Calculated properties

r²SCAN gives Z-phase NbCrN a density of states within about 0.2 eV of the Fermi energy of 0.360 states/eV per atom. r²SCAN+D4 predicts that a sheet of NaGaSSe (on the lattice of InGaSSe) has a density of states within about 0.2 eV of the Fermi energy of 1.425 states/eV per atom. LDA gives MnPdNi$_{2}$ in P4mm, no. 99 a density of states within about 0.2 eV of the Fermi energy of 1.254 states/eV per atom, a spin polarization near E$_{F}$ of -60.37 % and a max. atomic spin moment m$_{s}$ of 3.717 μB. GGA-PBE predicts that SrPtAs in P6$_{3}$/mmc, no. 194 (-3.6% strain applied along the [1$\bar{1}$00] axis) has a density of states within about 0.2 eV of the Fermi energy of 0.602 states/eV per atom, a strain energy of 10.26 meV/atom and a uniaxial normal stress (compression negative) of -3.717 GPa. r²SCAN+rVV10 predicts that ordered LaNiGa$_{1.5}$Al$_{0.5}$ in Amm2, no. 38 has a density of states within about 0.2 eV of the Fermi energy of 0.614 states/eV per atom. TPSS gives Au in Fm-3m a density of states within about 0.2 eV of the Fermi energy of 0.283 states/eV per atom and a Fermi velocity averaged over the Fermi surface of 13.52 10⁵ m/s. GGA-PBE predicts that LiInTe2 in R-3m (remark: doubtful) has a density of states within about 0.2 eV of the Fermi energy of 0.208 states/eV per atom. GGA-PBEsol predicts that BaRu$_{3}$O$_{6}$ in R3m, no. 160 (remark: doubtful: the cell's symmetry or starting geometry may have kept it from a lower structure) has a density of states within about 0.2 eV of the Fermi energy of 0.736 states/eV per atom, a spin polarization near E$_{F}$ of -1.83 % and a max. atomic spin moment m$_{s}$ of 0.138 μB. GGA-PBEsol predicts that TaV2MoSe6 in R3 (remark: doubtful) has a density of states within about 0.2 eV of the Fermi energy of 0.498 states/eV per atom and a max. atomic spin moment m$_{s}$ of 1.888 μB. r²SCAN gives Ba$_{2}$MnHgS$_{4}$ in P4/mmm, no. 123 a density of states within about 0.2 eV of the Fermi energy of 0.211 states/eV per atom, a spin polarization near E$_{F}$ of -70.30 % and a max. atomic spin moment m$_{s}$ of 3.936 μB. GGA-PBE gives AgIn$_{2}$S$_{4}$ in I4/mmm, no. 139 a density of states within about 0.2 eV of the Fermi energy of 0.753 states/eV per atom. optB88-vdW gives ordered Hf$_{0.2}$Ti$_{0.8}$N in Immm, no. 71 (at 4 gigapascals) a density of states within about 0.2 eV of the Fermi energy of 0.418 states/eV per atom. GGA-PBEsol predicts that ordered Hf$_{0.5}$Zr$_{0.5}$N in P$\bar{6}$m2, no. 187 has a density of states within about 0.2 eV of the Fermi energy of 0.265 states/eV per atom. r²SCAN predicts that AuInS2 in P3m1 has a density of states within about 0.2 eV of the Fermi energy of 0.161 states/eV per atom. rev-vdW-DF2 gives HfSnS$_{4}$ in Cmmm, no. 65 (+1.5% strain applied along the [100] axis) a density of states within about 0.2 eV of the Fermi energy of 0.069 states/eV per atom. LDA predicts that Fe$_{2}$CoNi in P4/mmm, no. 123 (+0.5% strain applied along the [001] axis) has a density of states within about 0.2 eV of the Fermi energy of 1.169 states/eV per atom, a Fermi velocity averaged over the Fermi surface of 2.355 10⁵ m/s, a spin polarization near E$_{F}$ of -74.33 %, a max. atomic spin moment m$_{s}$ of 2.587 μB, a strain energy of 0.123 meV/atom and a uniaxial normal stress (compression negative) of 0.602 GPa.